Calculated properties

Q: What does rev-vdW-DF2 give for the reaction SiBrCl3* → SiBrCl2* + Cl* on Si-terminated Mo3Si(110) (remark: this method missed its lab check; DFT didn't follow the whole path)?
A: The E_TS relative to the gas-phase reactant is -0.34 eV.

Task: estimate the r2SCAN result for an O atom (bonded to 1 In and 2 Zn at 1.89 to 2.05 Å) in amorphous InGaZnO4 (defect-free, melt-quenched sample 1) (remark: such values missed their lab check; a learned potential made the glass; the sign means little, as η is near 1).
Answer: oxygen-17 quadrupolar coupling C_Q -5.34 MHz and EFG tensor asymmetry 0.97

Task: estimate the r2SCAN+rVV10 result for halite-type Al0.67Sc0.33N with lutetium replacing 16.7% of the host cations (zero pressure, one Al24Sc16Lu8N48 SQS).
Answer: Al effective coordination number 5.7, average bond length of Al 2.096 Å, Sc effective coordination number 5.8, average bond length of Sc 2.197 Å, Lu effective coordination number 5.9 and average bond length of Lu 2.251 Å

Q: What does r2SCAN+rVV10 give for WF6 on am-HfO2 with a surface OH concentration of 6.7×10¹⁴ cm⁻² (molecularly adsorbed at 0.84 per nm²) (remark: partly dissociated, with a bond stretched by over 18%; one small patch, and a learned potential made the glass; a bond of the surface opens)?
A: The E_def(surface) is 5.31 eV, the E_def(adsorbate) is 4.61 eV, the interaction energy of adsorbate and substrate frozen in their adsorbed geometries is -11.87 eV and the nonlocal dispersion contribution to the adsorption energy is -0.42 eV.

Q: What does PBEsol ΔSCF on r2SCAN+rVV10 geometries give for a Br atom (bonded to Ti; one of 4 alike) of intact adsorbed TiBr4 on α-cristobalite SiO2(101) slab with single (Q3) silanols at a coverage of 4.9 nm⁻² (coverage = 0.61/nm2) (remark: not checked against measurements)?
A: The Br 3d5/2 CLS vs. Ti-bonded Br in gas-phase TiBr4 is -1.14 eV.

Task: estimate the ωB97M-V/SMD//B3LYP-D4 with 12 explicit outer waters and a learned potential's vibrations result for the aqueous conversion of [La(H2O)9]³⁺ (capped square antiprismatic, singlet) to [La(H2O)8]³⁺ (dodecahedral, singlet) (balanced by liquid water) (remark: not checked against measurements; unsure by about 10 kJ/mol).
Answer: standard Gibbs energy change (ΔG°, 25 °C) 6.0 kJ mol⁻¹

Task: estimate the transition-state theory on rev-vdW-DF2//r2SCAN+rVV10 result for the reaction Hf(NMe2)4 → Hf(NMe2)3* + NMe2* (Hf(NMe2)4 = tetrakis(dimethylamido)hafnium) at a full inhibitor layer of 1-octanethiol (bound by OctSH → C8H17S* + ½ H2; 6.1 per nm²), less one molecule per cell, on pristine Cu(111) (1.48 nm² supercell, gas pressure 10 Pa) (remark: not checked against measurements; a surface atom is drawn up, over an unknown barrier; from a constrained structure, not a true saddle; the inhibitors move aside, over an unknown barrier; with estimated vibrations).
Answer: base-10 logarithm of the unimolecular rate constant from the adsorbed state in s⁻¹ at 250 °C -60.0

Q: What does CCSD(T)//ωB97X-D3(BJ) give for the gas-phase dissociative electron attachment e⁻ + As(NH2)2 → As(NH2)⁻ + NH2 (remark: not checked against measurements)?
A: The thermochemical threshold E_th(0 K) is 2.09 eV.

Task: estimate the r2SCAN result for an In atom (neighbours O at 2.11, 2.16, 2.26, 2.30 and 2.38 Å; H at 1.86 Å; nearest metal Zn at 3.18 Å; 1.86 Å from the defect) at an O vacancy holding one H (charge +1; as H on metal; the missing O was bonded to 4 In; nearest metals In at 2.1 Å, In at 2.2 Å, In at 2.8 Å, Zn at 3.2 Å and In at 3.2 Å) in amorphous In-Zn oxide (In:Zn = 1:1) (remark: such values missed their lab check, which had only other elements; a learned potential made the glass; includes a lasting rearrangement of the glass).
Answer: C_Q (e²qQ/h) of ¹¹⁵In -249 MHz and EFG tensor asymmetry 0.79

Task: estimate the r2SCAN result for Ge on N's site in beta-Si3N4 (P63/m) (on the N site with 3 Si neighbours at a mean 1.73 Å, net spin 0 μB at charge +1 and 1 μB at charge 0) (remark: one charge is never the lowest (negative U); from an extrapolated curve; such barriers missed their lab check, and real ones can be far lower).
Answer: classical barrier for electron capture at charge state +1 (configuration-coordinate diagram) 0.21 eV

Task: estimate the transition-state theory on rev-vdW-DF2//r2SCAN+rVV10 result for the reaction MoCl5 → MoCl4* + Cl* at a full inhibitor layer of pyridine (bound by pyridine → C5H4N* + H*; 3.8 per nm²), less one molecule per cell, on bare C54-TiSi2(001) (1.57 nm² cell, gas at 10 Pa) (remark: not checked against measurements; other bonds change too; the inhibitors move aside, over an unknown barrier; the slab has a lower form; with estimated vibrations).
Answer: decadic logarithm of the reverse reaction rate constant, k in s⁻¹, at 400 °C 0.0

Task: estimate the r2SCAN+rVV10 result for the etch step *AlI2 + *I → AlI3(g) (the Al is an adatom, and takes I from the terrace) on Al(111) whose terrace holds 3.6 I atoms per nm² (lateral cell area of 1.10 nm²).
Answer: aluminum-iodine distance in the transition-state geometry, for the bond that forms 3.55 Å, Al-I separation at the saddle point (bond broken in the reaction) 2.68 Å and lower bound on the imaginary frequency of the transition state 46 cm⁻¹

Task: estimate the transition-state theory on HSE06-D3(BJ)//r2SCAN+rVV10 result for the reaction O-H* + HfCl4 → O-HfCl3* + HCl at a full inhibitor layer of aniline (bound by aniline + OH* → C6H6N* + H2O; 4.5 per nm²), less one molecule per cell, on amorphous Al2O3 surface bearing 7.2 OH groups per nm² (1.11 nm² supercell, gas pressure 10 Pa) (remark: not checked against measurements; a higher saddle may lie on the way; from a constrained structure, not a true saddle; one patch of a glass that a learned potential made; the slab has a lower form; with estimated vibrations).
Answer: E_a(from adsorbed state, 250 °C) in the Arrhenius rate law 1.00 eV, base-10 logarithm of the unimolecular rate constant from the adsorbed state in s⁻¹ at 250 °C 3.5 and log10 of the reaction probability at 250 °C 0.0

Task: estimate the ωB97M-V//ωB97X-D3(BJ) result for the gas-phase dissociation FeMe⁺ → Fe + CH3⁺ (remark: not checked against measurements).
Answer: dissociation energy D_0 4.43 eV

Q: What does r2SCAN on HSE06 geometries give for a F-on-N substitution neighboring a Ga-site vacancy (F(N)–V(Ga)) in wurtzite gallium(III) nitride (charge 0, spin 1/2, about C1 symmetry, nucleus: N with 4 Ga at 1.94 to 1.96 Å, 2.98 Å from the atom with the most spin) (remark: in a test radical the isotropic part was over 25% off the all-electron value)?
A: The isotropic part of the nitrogen-14 hyperfine tensor is 4.78 MHz and the ¹⁴N anisotropic hyperfine constant b (A∥ = a + 2b) is 2.04 MHz.

Q: What does r2SCAN ΔSCF on r2SCAN+rVV10 geometries give for an N atom (bonded to 2 C and Zr, and to Ru of the surface) of intact adsorbed ZrCp(NMe2)3 on Ru(0001)-p(2×2)-O (θ = 1/4, hcp sites) (coverage = 0.99/nm2) (remark: not checked against measurements)?
A: The N 1s BE shift (adsorbate-free surface WF added, ref. N bonded to 2 C and Zr in ZrCp(NMe2)3 gas) is 0.30 eV, the initial-state part of the N 1s shift (relative to N bonded to 2 C and Zr in gaseous ZrCp(NMe2)3, after adding the adsorbate-free surface's work function) is 2.59 eV and the final-state (screening) part of the N 1s shift (relative to N bonded to 2 C and Zr in gaseous ZrCp(NMe2)3, after adding the adsorbate-free surface's work function) is -2.29 eV.

Task: estimate the HSE06-D3(BJ)//r2SCAN+rVV10 result for the reaction Cl* + H* → HCl(g) (recombinative desorption) at neighbouring atoms of two dimers in one row (Si-Cl and Si-H) on otherwise clean 2×1-reconstructed Si(001) under an in-plane strain of −3.0% (2.22 nm² slab cell) (remark: r2SCAN+rVV10 missed its lab check on barriers; a state with two lone dangling bonds may have a lower, spin-polarized form; no saddle was found).
Answer: activation energy 2.54 eV

Q: What does r2SCAN + Landauer transport give for P at the Σ11 (113)[1-10] symmetric tilt grain boundary in fcc Rh (interstitial, 8.35 solute atoms per nm²) (remark: this method missed its lab check on pure metals' clean boundaries; the solute changed the boundary's structure; may not be converged)?
A: The excess specific resistance relative to the clean boundary is 0.315 fΩ m², the resistance-area product is 0.509 fΩ m², the mean electron reflectance is 54.5 % and the Landauer G/A is 1.071 ×10¹⁵ S/m².

Q: What does r2SCAN+rVV10//rev-vdW-DF2 give for the Al-terminated γ-TiAl(110) surface with adsorbed Al(CH3CH(CH3)O)Cl2 (remark: the same calculation in rev-vdW-DF2 missed its lab check on binding energies; the slab's lower magnetic state isn't used)?
A: The ΔG of adsorption at 200 °C and a pressure of 10 Pa, harmonic adsorbate model is -1.36 eV, the ΔG of adsorption at 300 °C and a pressure of 10 Pa, harmonic adsorbate model is -1.07 eV and the ΔG of adsorption at 400 °C and a pressure of 10 Pa, harmonic adsorbate model is -0.79 eV.

Q: What does r2SCAN+rVV10 give for the reaction Al* + 3 F* + 2 HI(g) → Al vacancy + AlFI2(g) + 2 HF(g) at a top Al atom (originally bonded to 4 F and 2 O) on amorphous AlOF (in a rebuilt form of the surface, 1.39 nm² cell) (remark: this method missed its lab check on which materials etch; one site of one small amorphous model)?
A: The total reaction energy per atom removed is 6.23 eV.

Q: What does rev-vdW-DF2//r2SCAN+rVV10 give for the reaction Al(acac)2* + F* → AlF(acac)2(g) at the added Al atom (originally bonded to 5 F) on α-AlF3(01-12) with one added AlF3 unit (1.92 nm² cell) (remark: not checked against measurements; a state may be metastable)?
A: The energy cost of releasing the etch product from the surface into the gas phase is 3.20 eV.

Q: What does PW6B95-D3(BJ)//ωB97X-D3(BJ) give for the gas-phase ligand exchange TiCl4 + Al(N(CH3)2)3 → Ti(N(CH3)2)Cl3 + Al(N(CH3)2)2Cl (remark: not checked against measurements)?
A: The reaction enthalpy ΔH_r (298 K) is -53.4 kJ mol⁻¹.

Task: estimate the scalar-relativistic r2SCAN result for the carbon–zirconium neutral-atom pair in isolation (lowest state found, a positive value means Zr is the positive end of the dipole).
Answer: dipole moment μ at an interatomic distance of 1.5 Å 5.87 D

Q: What does PBEsol + Kubo-Greenwood give for hydrogen atoms inserted at random interstitial positions in cobalt (No. 194) (12.0 defects per 100 lattice sites, initialized ferromagnetically, no phonons, orientationally averaged, Mott two-current model without spin mixing) (remark: not checked against measurements; the extrapolation to zero broadening is over 20% unsure; spin mixing could raise it; functionals differ widely on it)?
A: The residual (zero-temperature) resistivity is 9.4 uOhm cm and the residual resistivity per unit defect concentration is 0.78 μΩ cm per % of sites.

Q: What does r2SCAN + Landauer transport give for H solute at the bcc Mo Σ7 (321)[-111] STGB (interstitial occupancy, solute areal density of 1.08×10¹⁴ cm⁻²) (remark: this method missed its lab check on pure metals' clean boundaries; may not be converged)?
A: The excess specific resistance relative to the clean boundary is 0.001 fΩ m², the resistance-area product is 0.767 fΩ m², the mean electron reflectance is 47.8 % and the Landauer G/A is 0.6224 ×10¹⁵ S/m².

Task: estimate the HSE06 on r2SCAN geometries result for an O atom (bonded to 2 In and 2 Zn at 1.96 to 2.19 Å) in non-crystalline In–Ga–Zn oxide with [In]:[Ga]:[Zn] = 1:2:1 (defect-free, melt-quenched sample 3) (remark: such values missed their lab check; a learned potential made the glass; the sign means little, as η is near 1).
Answer: oxygen-17 quadrupolar coupling C_Q 1.45 MHz

Q: What does ωB97M-V//PBE0-D3(BJ) give for the gas-phase reaction Nb(OtBu)5 + NH3 → Nb(NH2)(OtBu)4 + tBuOH (remark: not checked against measurements; the saddle lies below the separated products; the barrier from the reactants' complex may be much higher)?
A: The one-step barrier height in enthalpy at 298 K with respect to the free reactants is 16.6 kJ mol⁻¹, the ΔG‡ (298 K, 1 bar), one step, relative to separated reactants is 68 kJ mol⁻¹, the ΔG‡ (500 K, 1 bar), one step, relative to separated reactants is 103 kJ mol⁻¹ and the ΔG‡ (700 K, 1 bar), one step, relative to separated reactants is 138 kJ mol⁻¹.

Task: estimate the ωB97M-V//ωB97X-D3(BJ) result for the gas-phase dissociation TaO(OH)⁻ → Ta(OH) + O⁻ (remark: not checked against measurements).
Answer: dissociation energy D_0 7.72 eV

Q: What does HSE06 on r2SCAN+rVV10 geometries give for a free-standing (010) film of 6 cation layers cut from polar orthorhombic (Pca21) Hf0.5Zr0.5O2 (polar axis c, Hf and Zr in alternate planes, in-plane lattice relaxed, with areas as cut, bare) (remark: not checked against measurements; the k-mesh can miss a band edge)?
A: The electron affinity (EA) based on the bulk conduction band edge, averaged over the top and bottom surfaces is 2.86 eV.